{"compound": "Sr₂YRh₄Sb₃", "space_group": "P-4m2, no. 115", "system": "neutral rhodium vacancy defect (site 3 of 3), 30-atom cell, chemical potentials of the pure elements", "method": "HSE06 hybrid DFT", "remark": "doubtful: it includes the strain energy of another functional's geometry", "defect formation energy [eV]": 1.3}
{"compound": "HfSeTe", "space_group": "C2/m, no. 12", "system": "neutral hafnium interstitial, 36-atom cell, chemical potentials of the pure elements", "method": "rVV10", "defect formation energy [eV]": -0.3}
{"compound": "Ga₃AlP₂Sb₂", "space_group": "C2, no. 5", "system": "neutral aluminum vacancy defect, 32-atom cell, chemical potentials of the pure elements", "method": "DFT-LDA", "remark": "doubtful: it includes the strain energy of another functional's geometry", "defect formation energy [eV]": 3.2}
{"compound": "V₅RuGa₂", "space_group": "P-4m2, no. 115", "system": "neutral oxygen in an interstitial position, 32-atom cell, chemical potentials of the pure elements", "method": "r2SCAN+D3(BJ)-ATM", "defect formation energy [eV]": -2.5}
{"compound": "Rb₂As₃", "space_group": "Fmmm, no. 69", "system": "neutral copper in an interstitial position, 30-atom supercell, Rb-rich conditions", "method": "DFT-LDA", "remark": "doubtful: it includes the strain energy of another functional's geometry", "defect formation energy [eV]": 1.1}
{"compound": "ScHfPt4In2", "space_group": "P-6m2", "system": "neutral Sc vacancy, 32-atom cell, from the pure elements", "method": "GAM", "remark": "doubtful: it includes the strain energy of another functional's geometry", "defect formation energy [eV]": 3.1}
{"compound": "RbFeSe₂", "space_group": "C2/c, no. 15", "system": "neutral rubidium vacancy defect, 32-atom cell, chemical potentials of the pure elements", "method": "r2SCAN meta-GGA", "defect formation energy [eV]": 3.4}
{"compound": "InSb₅Te₉", "space_group": "P1, no. 1", "system": "neutral antimony antisite on the tellurium site (site 5 of 9), 30-atom cell, chemical potentials of the pure elements", "method": "optPBE-vdW", "remark": "doubtful: it includes the strain energy of another functional's geometry", "defect formation energy [eV]": 0.8}
{"compound": "MgSnFeF₆", "space_group": "C2, no. 5", "system": "neutral fluorine vacancy defect (site 1 of 3), 27-atom cell, chemical potentials of the pure elements", "method": "r2SCAN+rVV10", "remark": "doubtful: it includes the strain energy of another functional's geometry", "defect formation energy [eV]": 5.3}
{"compound": "MnRh₆SiAs₃", "space_group": "P-6m2, no. 187", "system": "neutral rhodium vacancy defect (4-fold site), 33-atom cell, chemical potentials of the pure elements", "method": "DFT (PBEsol)", "defect formation energy [eV]": 1.5}
{"compound": "GaAlSSe2", "space_group": "Cc", "system": "neutral Se vacancy (next to 2 Al and 1 Ga), 30-atom cell, from the pure elements", "method": "DFT (PBEsol)", "defect formation energy [eV]": 3.1}
{"compound": "BaCu₃S₃", "space_group": "Pm-3n, no. 223", "system": "neutral sulfur vacancy defect, 28-atom cell, chemical potentials of the pure elements", "method": "r2SCAN meta-GGA", "remark": "doubtful: two programs disagree under PBEsol", "defect formation energy [eV]": 2.6}